First-principles data

Formula; Symmetry; Case; Theory; Remark; Result
unimolecular gas-phase decomposition of Au(C₂H₄) to Au + C₂H₄; -; -; CCSD(T)//ωB97X-D3(BJ); not checked against measurements; BDE at 0 K 0.51 eV
cubic tungsten; #229; bound vacancy–phosphorus pair, P coordination: 14 W, incl. E_f(vacancy), P source: P2 gas; r2SCAN+rVV10 on rescaled r2SCAN geometries; not checked against measurements; "energy of solution ΔE_sol (ZPE not included) 0.27 eV; zero-point-corrected dissolution energy (zero-point term from r²SCAN) 0.27 eV"
TiN(100) at zero adsorbate coverage; -; "etch step *Ti + *NH2 + HBr(g) → *Ti-Br + NH3(g) (HBr turning NH2 into NH3; once the site has reacted with 2 HBr), simulation cell with a 1.16 nm² cross-section parallel to the surface"; r2SCAN+rVV10; -; "zero-point energy (ZPE) contribution to the barrier height, relative to the path's starting point 0.01 eV; zero-point vibrational energy correction to the TS energy, with separated reactants as the zero of energy 0.01 eV; zero-point energy correction to the reaction energy, from separated reactants to separated products 0.07 eV"
stepped Si(001)-(2×1) with rebonded SB steps, H-terminated except at the reaction site; -; "reaction SiH3CH3(g) → SiH2CH3* + H* (dissociative adsorption; SiH2CH3 goes to the Ge atom and H to the Si atom) at two neighbouring rebonded atoms at a step's foot (bare Si and bare Ge), cell cross-section 4.73 nm² parallel to the surface"; transition-state theory on RPBE//r2SCAN+rVV10; r2SCAN+rVV10 missed its lab check on barriers; "base-10 logarithm of the per-site rate (s⁻¹, per free site) of barrier crossing from the gas at 1 Torr and 400 °C 1.3; base-10 logarithm of the per-site rate (s⁻¹, per free site) of barrier crossing from the gas at 1 Torr and 600 °C 1.5; base-10 logarithm of the per-site rate (s⁻¹, per free site) of barrier crossing from the gas at 1 Torr and 800 °C 1.7; base-10 logarithm of the per-site rate (s⁻¹, per free site) of barrier crossing from the gas at 1 Torr and 1000 °C 1.8"
gas-phase dissociative electron attachment e⁻ + Pt(acac)2 → Pt(acac)⁻ + acac; -; acac: acetylacetonato; r2SCAN-D4//ωB97X-D3(BJ); not checked against measurements; thermodynamic threshold (T = 0 K) 3.70 eV
Ge–Sn bond oxidation in GeH₃-SnH₃ (GeSn model cluster) by aqueous HO₂⁻; -; single-step oxidation in 1 M etchant, 3 extra water molecules treated explicitly; PBE0-D3(BJ)/SMD//B3LYP-D4; this method missed its lab check; "complexation free energy at 25 °C (reactant complex minus separated reactants) 19.5 kJ mol⁻¹; Gibbs energy of the transition state relative to the separated reactants (Ge-O forms, Sn-O forms, Ge-Sn breaks, O-O breaks and H transfer, 25 °C) 96.7 kJ/mol; Gibbs free energy of the product complex relative to the separated reactants at 25 °C -306.4 kJ mol⁻¹"
gaseous SiF2(NH2); -; name: amidodifluorosilicon; ωB97M-V without VV10//ωB97X-D3(BJ); -; μ_tot 2.83 D
gas-phase dissociation SiH3(dmp) → SiH2(dmp) + H; -; dmp: 3-dimethylaminopropyl; B2GP-PLYP-D3(BJ)//ωB97X-D3(BJ); not checked against measurements; BDE at 0 K 3.75 eV